{"formula": "FeAs4", "sg": "C2/m", "xc": "r2SCAN meta-GGA", "vibrational free energy (50 K) [meV/atom]": 38, "vibrational free energy (100 K) [meV/atom]": 36, "vibrational free energy (200 K) [meV/atom]": 22, "vibrational free energy (298 K) [meV/atom]": -2, "vibrational free energy (600 K) [meV/atom]": -118, "vibrational free energy (1000 K) [meV/atom]": -330}
{"formula": "Y2CSe", "sg": "R-3m", "case": "at 300 K", "xc": "r2SCAN meta-GGA", "cubic forces at classical thermal displacements percent of harmonic": 13, "four phonon percent of heat carrying phonons scattering": 7, "tunnelling percent of conductivity": 1}
{"formula": "triclinic Ba2VO2F5", "sg": "P-1", "case": "hole transport", "xc": "r2SCAN + spin-orbit coupling", "remark": "The holes are so heavy that they may hop rather than move in bands, which the calculation assumes", "Seebeck coefficient at 900 K (doping 1e+18 per cm³) [μV/K]": 810, "Seebeck coefficient at 900 K (doping 1e+19 per cm³) [μV/K]": 612, "Seebeck coefficient at 900 K (doping 1e+20 per cm³) [μV/K]": 413, "Seebeck coefficient at 900 K (doping 1e+21 per cm³) [μV/K]": 213}
{"formula": "rhombohedral CaSc(BO3)2", "sg": "R-3", "xc": "r2SCAN meta-GGA", "remark": "may be too low, without LO-TO splitting", "highest phonon frequency [cm-1]": 1219}
{"formula": "triclinic BaAg2SnTe3S", "sg": "P1", "xc": "r2SCAN+rVV10 and r2SCAN", "largest longitudinal e [C/m²]": 0.40, "size of hydrostatic d [pC/N]": 7.0, "largest longitudinal g [mV m/N]": 414, "largest thickness coupling k2 [%]": 2.9, "largest clamped film e31f [C/m²]": 1.02, "largest harvesting figure [GPa]": 6.0}
{"formula": "WSe2", "sg": "P63mc", "xc": "r2SCAN+rVV10 and r2SCAN", "largest longitudinal e [C/m²]": 0.04, "largest longitudinal d [pC/N]": 0.9, "largest shear d [pC/N]": 1.1, "size of hydrostatic d [pC/N]": 0.8, "largest longitudinal g [mV m/N]": 17.0, "largest thickness coupling k2 [%]": 0.1}
{"formula": "cubic rubidium manganese trichloride", "xc": "r2SCAN+U", "volume [Å³ per atom]": 26.1}
{"formula": "olivine-type NaSmGeO4", "xc": "r2SCAN meta-GGA", "remark": "4f levels left out", "computed band gap [eV]": 4.27}
{"formula": "triclinic ZnIn2SeS3", "sg": "P1", "xc": "r2SCAN+rVV10 and r2SCAN", "remark": "signs depend on the cell's orientation", "piezoelectric strain coefficient (d21) [pC/N]": 0.0, "piezoelectric strain coefficient (d22) [pC/N]": -0.4, "piezoelectric strain coefficient (d23) [pC/N]": 0.5, "piezoelectric strain coefficient (d24) [pC/N]": 3.1, "piezoelectric strain coefficient (d25) [pC/N]": 7.9, "piezoelectric strain coefficient (d26) [pC/N]": -0.3}
{"formula": "monoclinic Mg2MoO4(SeO3)", "sg": "P2_1", "xc": "r2SCAN meta-GGA", "elastic constant (C44) [GPa]": 39.2, "elastic constant (C55) [GPa]": 31.8, "elastic constant (C66) [GPa]": 24.0, "elastic constant (C15) [GPa]": 2.5, "elastic constant (C25) [GPa]": 16.6, "elastic constant (C35) [GPa]": 5.1}
{"formula": "monoclinic Sr3P14", "sg": "P2_1/c", "xc": "r2SCAN meta-GGA", "vibrational free energy (50 K) [meV/atom]": 45, "vibrational free energy (100 K) [meV/atom]": 41, "vibrational free energy (200 K) [meV/atom]": 25, "vibrational free energy (298 K) [meV/atom]": -1, "vibrational free energy (600 K) [meV/atom]": -119, "vibrational free energy (1000 K) [meV/atom]": -334}
{"formula": "half-Heusler NbRuSb", "case": "at 300 K", "xc": "r2SCAN meta-GGA", "median free path (heat carriers) [nm]": 68, "median speed (heat carriers) [km/s]": 2.8, "median lifetime (heat carriers) [ps]": 18}
{"formula": "alpha-samarium(III) sulfide", "sg": "Pnma", "case": "at 300 K", "xc": "r2SCAN meta-GGA", "frequency below which heat is carried in 100 nm grains (50%) [cm-1]": 63, "frequency below which heat is carried in 100 nm grains (90%) [cm-1]": 136}
{"formula": "monoclinic Sr2CoSbO6", "sg": "C2/m", "xc": "r2SCAN+U", "remark": "has imaginary modes", "most imaginary phonon frequency [cm-1]": -35, "highest phonon frequency [cm-1]": 762}
{"formula": "YMgAlS4", "sg": "Imma", "case": "at 300 K", "xc": "r2SCAN meta-GGA", "lattice thermal conductivity [W/(m K)]": 6.6, "isotopically pure lattice thermal conductivity [W/(m K)]": 6.6, "lattice thermal conductivity in 100 nm grains [W/(m K)]": 3.5, "lattice thermal diffusivity [mm²/s]": 3.8, "isochoric heat capacity [MJ/(m³ K)]": 1.72, "heat capacity weighted anharmonic linewidth percent of frequency": 1.8}
{"formula": "monoclinic Ag2B2SeS3", "sg": "C2", "xc": "r2SCAN meta-GGA", "remark": "signs depend on the cell's orientation", "ions' part of the Pockels coefficient (r32) [pm/V]": -0.58, "ions' part of the Pockels coefficient (r61) [pm/V]": 0.72, "ions' part of the Pockels coefficient (r12) [pm/V]": 0.65, "ions' part of the Pockels coefficient (r43) [pm/V]": 0.16, "ions' part of the Pockels coefficient (r63) [pm/V]": -0.55, "ions' part of the Pockels coefficient (r52) [pm/V]": -0.40}
{"formula": "monoclinic Rb6Te2O9", "sg": "C2/c", "xc": "r2SCAN meta-GGA", "highest polar longitudinal frequency [cm-1]": 810}
{"formula": "orthorhombic Sr3SbP", "sg": "Pnma", "xc": "r2SCAN+rVV10 and r2SCAN", "electron Frohlich coupling": 1.16, "electron polaron binding [meV]": 21, "electron polaron mass [m_e]": 0.29, "hole Frohlich coupling": 1.94, "hole polaron binding [meV]": 37, "hole polaron mass [m_e]": 1.0}
{"formula": "trigonal SrLaPt2As2", "sg": "P-3m1", "xc": "r2SCAN meta-GGA", "plasma energy [eV]": 3.6, "root mean square Fermi speed [×10⁶ m/s]": 0.76, "states of both spins at Fermi level [per eV per atom]": 0.20, "electron phonon coupling lambda": 0.30, "transport electron phonon coupling": 0.28, "phonon energy below which half of the transport coupling lies [meV]": 10}
{"formula": "Bi2AsS2", "sg": "C2/m", "case": "at 300 K", "xc": "r2SCAN+rVV10", "median speed (heat carriers along the best direction) [km/s]": 1.3, "median lifetime (heat carriers along the best direction) [ps]": 13}
{"formula": "tetragonal YBiCu2O2S2", "sg": "P4mm", "xc": "r2SCAN meta-GGA", "largest shear thickness coupling k2 [%]": 5.3, "largest clamped film e31f [C/m²]": 0.82, "largest harvesting figure [GPa]": 2.2}
{"formula": "Sb2TeS2", "sg": "R-3m", "case": "holes", "xc": "HSE06 + spin-orbit coupling", "Seebeck coefficient at 900 K (doping 1e+18 per cm³) [μV/K]": 511, "Seebeck coefficient at 900 K (doping 1e+19 per cm³) [μV/K]": 570, "Seebeck coefficient at 900 K (doping 1e+20 per cm³) [μV/K]": 377, "Seebeck coefficient at 900 K (doping 1e+21 per cm³) [μV/K]": 191}
{"formula": "rhombohedral ZnAlAsSe", "sg": "R3m", "xc": "r2SCAN meta-GGA", "vibrational free energy (50 K) [meV/atom]": 36, "vibrational free energy (100 K) [meV/atom]": 33, "vibrational free energy (200 K) [meV/atom]": 15, "vibrational free energy (298 K) [meV/atom]": -13, "vibrational free energy (600 K) [meV/atom]": -140, "vibrational free energy (1000 K) [meV/atom]": -367}
{"formula": "orthorhombic CaCu2O3", "sg": "Pmmn", "case": "at 600 K", "xc": "r2SCAN meta-GGA", "lattice thermal conductivity [W/(m K)]": 3.9, "isotopically pure lattice thermal conductivity [W/(m K)]": 3.9, "lattice thermal conductivity in 100 nm grains [W/(m K)]": 3.1, "lattice thermal diffusivity [mm²/s]": 1.2, "isochoric heat capacity [MJ/(m³ K)]": 3.22, "heat capacity weighted anharmonic linewidth percent of frequency": 5.6}